formula	space group	case	theory	density of states within about 0.2 eV of the Fermi level [states/eV per atom]
VIr3	P63/mmc	(0001)-oriented surface, 6.5 Å film	r2SCAN meta-GGA	1.040